Simulation summary

| crystal | symmetry | system | method | remark | result |
|---|---|---|---|---|---|
| intermetallic LaAu4In3 | P4/mmm, No. 123 | - | GGA-PBEsol | - | wavenumber of the lowest-lying optical phonon at the Brillouin zone centre (negative if imaginary) -46.38 1/cm |
| cobalt platinum silicide Co3Pt2Si5 | P4/mmm, No. 123 | - | HSE | - | wavenumber of the lowest-lying optical phonon at the Brillouin zone centre (negative if imaginary) -63.66 1/cm |
| V4PbC2As | P-6m2, No. 187 | - | HSE | - | wavenumber of the lowest-lying optical phonon at the Brillouin zone centre (negative if imaginary) 64.30 1/cm |
| CsCdSbP2 | C2/m, No. 12 | - | PET-MAD-S 1.6 (machine-learned potential) | - | wavenumber of the lowest-lying optical phonon at the Brillouin zone centre (negative if imaginary) 43.94 1/cm |
| intermetallic NiAl2 | Fm-3m, No. 225 | on the lattice of NiSi2 | GGA-PBEsol | - | wavenumber of the lowest-lying optical phonon at the Brillouin zone centre (negative if imaginary) 348.4 1/cm |
| sodium zinc tin telluride Na2ZnSnTe4 | I-4, No. 82 | - | PET-OMat-S (machine-learned potential) | - | wavenumber of the lowest-lying optical phonon at the Brillouin zone centre (negative if imaginary) 34.80 1/cm |
| silver cerium nitride Ag2CeN2 | P-3m1, No. 164 | - | PET-OMat-S (machine-learned potential) | - | wavenumber of the lowest-lying optical phonon at the Brillouin zone centre (negative if imaginary) 73.24 1/cm |
| lanthanum vanadium nickel oxide La2VNiO6 | R-3, No. 148 | - | PET-OMat-S (machine-learned potential) | not the ground state | wavenumber of the lowest-lying optical phonon at the Brillouin zone centre (negative if imaginary) 45.86 1/cm |
| PtCo2Ni2Al5 | R3m | - | PET-OMat-S (machine-learned potential) | - | wavenumber of the lowest-lying optical phonon at the Brillouin zone centre (negative if imaginary) 76.91 1/cm |
| Sn3SeTe2 | P-3m1, No. 164 | - | optPBE-vdW | - | wavenumber of the lowest-lying optical phonon at the Brillouin zone centre (negative if imaginary) -38.59 1/cm |
| rubidium lutetium oxide RbLuO2 | R-3m, No. 166 | - | GGA-PBEsol | - | wavenumber of the lowest-lying optical phonon at the Brillouin zone centre (negative if imaginary) 70.22 1/cm; ε∞ (isotropic average) 3.885; static refractive index n(0) averaged over directions 1.971; signed birefringence (nε − nω) -0.112 |
| tantalum iron antimonide Ta6FeSb2 | P-62m, No. 189 | - | HISS | - | wavenumber of the lowest-lying optical phonon at the Brillouin zone centre (negative if imaginary) 60.31 1/cm |
| intermetallic PtPdSn4 | P4/mmm, No. 123 | - | PET-OMat-S (machine-learned potential) | - | wavenumber of the lowest-lying optical phonon at the Brillouin zone centre (negative if imaginary) 37.14 1/cm |
| Sn3GeSe4 | R3m, No. 160 | - | GGA-PBEsol | - | wavenumber of the lowest-lying optical phonon at the Brillouin zone centre (negative if imaginary) 44.25 1/cm |
| scandium copper hafnium nitride ScCuHf2N4 | Cmcm, No. 63 | - | PET-OMat-S (machine-learned potential) | - | wavenumber of the lowest-lying optical phonon at the Brillouin zone centre (negative if imaginary) -110.0 1/cm |
| intermetallic NbCo2Al | P4/mmm, No. 123 | - | GGA-PBEsol | - | wavenumber of the lowest-lying optical phonon at the Brillouin zone centre (negative if imaginary) 166.9 1/cm |
| Ti5Co4Ag | P4/mmm | - | EAM (force field) | doubtful: it relaxed to a cell whose proportions differ from the given one's by over 8% | wavenumber of the lowest-lying optical phonon at the Brillouin zone centre (negative if imaginary) 63.62 1/cm |
| strontium tantalum oxide SrTa7O9 | P4/mmm, No. 123 | - | HSE | - | wavenumber of the lowest-lying optical phonon at the Brillouin zone centre (negative if imaginary) 40.20 1/cm |
| chromium titanium chloride CrTiCl5 | Immm, No. 71 | - | GGA-PBEsol | - | wavenumber of the lowest-lying optical phonon at the Brillouin zone centre (negative if imaginary) -84.72 1/cm |
| Mn3FeCo4 | P4/mmm | - | r²SCAN | - | wavenumber of the lowest-lying optical phonon at the Brillouin zone centre (negative if imaginary) 116.3 1/cm |
| cesium potassium calcium arsenide CsKCa2As2 | P4mm, No. 99 | - | LDA+SOC | - | wavenumber of the lowest-lying optical phonon at the Brillouin zone centre (negative if imaginary) 47.11 1/cm |
| Fe2Ru9Ag | P4/mmm | - | PET-OMat-S (machine-learned potential) | - | wavenumber of the lowest-lying optical phonon at the Brillouin zone centre (negative if imaginary) 87.54 1/cm |
| gadolinium nickel aluminum germanide GdNiAl4Ge2 | R-3m, No. 166 | - | MACE-MPA-0 (machine-learned potential) | - | wavenumber of the lowest-lying optical phonon at the Brillouin zone centre (negative if imaginary) 73.46 1/cm |
| Al4NAsSb2 | P3m1, No. 156 | - | PET-OMat-S (machine-learned potential) | - | wavenumber of the lowest-lying optical phonon at the Brillouin zone centre (negative if imaginary) -88.53 1/cm |